bixbyite Dy$_2$O$_3$, substitutional niobium on the dysprosium site (Nb$_{\mathrm{Dy}}$), on the 8a site with 6 O neighbours at a mean 2.28 Å by r²SCAN -> net atomic charge of Nb from Bader analysis, defect charge state +2 2.87 e, net atomic charge of Nb from Bader analysis, defect charge state +1 2.48 e, net atomic charge of Nb from Bader analysis, defect charge state 0 2.03 e, net atomic charge of Nb from Bader analysis, defect charge state -1 1.54 e
cubic ZnSe, substitutional niobium on the zinc site (Nb$_{\mathrm{Zn}}$) by r²SCAN -> net atomic charge of Nb from Bader analysis, defect charge state +3 1.78 e, net atomic charge of Nb from Bader analysis, defect charge state +2 1.65 e, net atomic charge of Nb from Bader analysis, defect charge state +1 1.46 e, net atomic charge of Nb from Bader analysis, defect charge state 0 1.22 e
ordered Mg$_{0.125}$Zn$_{0.875}$Se [No. 216], substitutional niobium on the zinc site (Nb$_{\mathrm{Zn}}$), an ordered alloy, on the 4b site with 4 Se neighbours at a mean 2.47 Å by r²SCAN -> net atomic charge of Nb from Bader analysis, defect charge state +3 1.78 e, net atomic charge of Nb from Bader analysis, defect charge state +2 1.65 e, net atomic charge of Nb from Bader analysis, defect charge state +1 1.46 e